Task: estimate the ωB97M-V//ωB97X-D3(BJ) result for the reactant complex of the gas-phase ligand exchange Ni(tmeda)Cl2 + SiH3N(CH3)2 → Ni(N(CH3)2)(tmeda)Cl + SiH3Cl (triplet; tmeda: tetramethylethylenediamine) (remark: not checked against measurements).
Answer: enthalpy relative to the separated reactants at 298 K -44.6 kJ mol⁻¹

Task: estimate the r2SCAN-D4 on a saddle from the learned potential OrbMol-v2 result for the gas-phase addition of BCl3 to OsO4 to form OsO3(BCl2O)Cl (remark: not checked against measurements; DFT didn't confirm this saddle).
Answer: TS electronic energy relative to the isolated reactants (singlet surface, step 2 of 2) 27.2 kJ mol⁻¹

Q: What does LAK on r2SCAN geometries give for an H that isn't a hydroxyl's at interstitial H (charge 0; with a neutral H atom or a hole on O) in amorphous indium zinc oxide with an atomic In:Zn ratio of 5:1 (remark: a learned potential made the glass; such forms are almost never the stable ones; most sites ionize in HSE06)?
A: The mean ¹H Fermi contact hyperfine coupling across 4 sites is 813 MHz, the min a_iso(¹H) over 4 sites is 613 MHz, the isotropic ¹H HFCC (max. of 4 sites) is 1115 MHz and the 1σ spread in A_iso(¹H) across 4 sites is 218 MHz.

Task: estimate the HSE06 result for ruthenium replacing titanium in rutile TiO2 (P42/mnm) (net spin 1 μB at charge -1 and 0 μB at charge -2) (remark: depends on the cell's size; the host also self-traps holes; such values missed their lab check).
Answer: luminescence band width at 0 K for capture of a hole by the defect with charge -2 0.44 eV

Task: estimate the HSE06 on r2SCAN geometries result for the recoil ejection of AlCl from the surface of chlorinated α-Al2O3(0001), with 5.1 terminal Cl and 5.1 bridging OH per nm² (kick along the outward normal to the group fragment of 1 Al and 1 Cl as a whole, which has 3 Al-O bonds to the surface and whose Al lies 2.09 Å below the highest atom, 1.37 nm² cell at 0 K) (remark: not checked against measurements).
Answer: frozen-atom removal energy (to take neutral fragment of 1 Al and 1 Cl far away with every atom frozen) 10.68 eV

Q: What does RPBE//rev-vdW-DF2 give for the reaction Ni(iPr-amd)2* → Ni(iPr-amd)* + iPr-amd* on Ni/Si-terminated NiSi(111) precovered with 1.3 N(CH3)2 per nm² (1.54 nm² cell, iPr-amd: N,N'-diisopropylacetamidinate) (remark: the layer rearranges into a higher form than its reference, and a lower one may exist; the surface itself rearranges; DFT didn't follow the whole path; the reactant is unbound in this method, so this means little)?
A: The activation energy (E_a) relative to the adsorbed reactant state is 0.56 eV.

Task: estimate the transition-state theory on HSE06-D3(BJ) on r2SCAN+rVV10 geometries result for one Cl atom interacting with a free-standing 1H-MoS2 monolayer containing one V_S on its top face (remark: not checked against measurements; bonds of the sheet break open; new bonds form within the sheet; the guest pulls one of the sheet's atoms from its place; the atom probably desorbs more easily than it passes; rough, by a factor of ten or more; no tunnelling).
Answer: log10 of the rate of crossing the barrier through the sheet in s⁻¹, from where it lands from above, 25 °C -96.3 and log10 of the rate of crossing the barrier through the sheet in s⁻¹, from where it lands from above, 400 °C -35.7

Q: What does r2SCAN+rVV10 give for the band of the bend of OH bonded to Si (mixed with the Si-O stretch of OH bonded to Si; the higher in wavenumber of 2 such; one mode per cell) at the reacting site after the step La-O-H* + HfCl4 → La-O-HfCl3* + HCl (earlier: LaCp3 binds at O-H and loses Cp as CpH, then H2O replaces the grafted group's Cp with OH, releasing CpH (twice)) on α-cristobalite SiO2(101) with 4.9 single silanols per nm² (1.6 nm² cell) (remark: such values missed their lab check in r2SCAN+rVV10; the product may have lower forms)?
A: The harmonic frequency is 968 cm⁻¹.

Q: What does binary-encounter-Bethe (BEB) theory on G0W0 levels//ωB97X-D3(BJ) give for gaseous ReMe3 (name: trimethylrhenium) (remark: not checked against measurements)?
A: The peak value of the total electron ionisation cross-section Q_ion is 18.2 Å² and the electron energy E_max at peak ionization cross section is 65 eV.

Q: What does r2SCAN ΔSCF on r2SCAN+rVV10 geometries give for a surface Hf atom (bonded to 6 O, and to F of the adsorbate; 0.9 Å below the adsorbate-free surface's top heavy atom; one of 2 alike) beside reacted F2 (split into 2 × F (on Hf)) on hydroxyl-covered monoclinic HfO2(001) with a bridging OH density of 7.6 × 10¹⁴ cm⁻² (coverage 0.95 per nm²) (remark: its lab check passed, but had no case like this; its calibration, in a metal, may not carry over; other products may be lower; less sure for a transition metal in a compound)?
A: The Hf 4f7/2 core-level binding energy (CLBE, from the surface's pre-adsorption vacuum level, aligned to one measured peak) is 21.27 eV.

Q: What does HSE06 give for magnesium replacing gallium paired with zinc replacing gallium in zincblende GaP (F-43m) (charge -1, spin 1/2, about Cs symmetry, nucleus: Ga with 4 P at 2.32 to 2.37 Å, 2.32 Å from the atom with the most spin, mean of 2 alike) (remark: probably depends on the cell's size)?
A: The net spin within the atom's Voronoi cell is -0.001 electrons, the site-projected net spin of s character (PAW sphere) is -0.003 electrons, the p-orbital spin population in the atom's PAW sphere is -0.006 electrons and the d contribution to the site's PAW-sphere spin magnetisation is 0.008 electrons.

Q: What does PBE0-D3(BJ)//ωB97X-D3(BJ) give for the gas-phase ion-pair formation e⁻ + SiH(NMe2) → SiH⁻ + NMe2⁺ (rearranged) + e⁻ (remark: not checked against measurements)?
A: The reaction threshold energy from thermochemistry at 0 K is 8.48 eV.

Q: What does G0W0@r2SCAN + r2SCAN relaxation energies give for platinum replacing aluminum in Ga3AlP4 (P-43m) (an ordered alloy) (remark: spin-orbit coupling matters here, and is left out; less sure for a partly filled d or f shell; a lower state may be missing; a charge may not be stable; not converged with the cell's size; not checked against measurements)?
A: The (+1/0) donor level above the valence band is 0.86 eV and the (0/-1) acceptor level above the valence band is 1.04 eV.

Task: estimate the r2SCAN-D4/SMD//B3LYP-D4 result for the aqueous cleavage of the B-O bond of B(OH)2-OSi(OH)3 (a cluster model of borosilicate glass) by OH⁻ (2 further explicit waters, etchant at 1 mol/L, associative path) (remark: this method missed its lab check).
Answer: activation free energy at 25 °C (largest rise from the reactants or any earlier minimum) 48.8 kJ mol⁻¹ and log10 of the pseudo-first-order Eyring rate constant per bond in s⁻¹ at 25 °C and 1 mol/L etchant 4.2

Task: estimate the LC-ωPBE-D3(BJ)/SMD//B3LYP-D4 result for hydrolytic cleavage of the silicon–germanium bond of the SiGe model compound Si(GeH3)(OH)2-GeH3 by H2O in an aqueous medium (2 further explicit waters, in pure water, associative path) (remark: this method missed its lab check).
Answer: Gibbs free energy of the product complex relative to the separated reactants at 25 °C -72.2 kJ mol⁻¹

Q: What does r2SCAN give for an O atom (bonded to 3 Ga at 1.83 to 1.86 Å) in amorphous In-Ga oxide (In:Ga = 1:5) (defect-free, quenched sample 8) (remark: such values missed their lab check; a learned potential made the glass)?
A: The C_Q(¹⁷O) is 5.05 MHz and the electric field gradient asymmetry parameter is 0.39.